Calculated properties

InKS2 (R-3m, #166) by r2SCAN -> ⟨q_Bader⟩(K) 0.80 e, ⟨q_Bader⟩(In) 1.45 e, ⟨q_Bader⟩(S) -1.13 e
NiSbO2I (P2_1/m, #11) by r2SCAN+U+rVV10 -> average volume per atom 20.0 Å³ per atom
K2AuSb (Cmcm) by r2SCAN+rVV10 -> bulk modulus K 21 GPa
VCeCsS4 (P2_1/m, #11) by r2SCAN+rVV10 -> conduction-band density-of-states effective mass 12 m0, conduction band effective density of states Nc at 300 K 1e+21 cm^-3, separation between the lowest conduction band and the next one of the same spin 0.00 eV, energy separation to the opposite-spin conduction band minimum 0.64 eV, mh* 1.9 m0, valence-band density-of-states effective mass 5.5 m0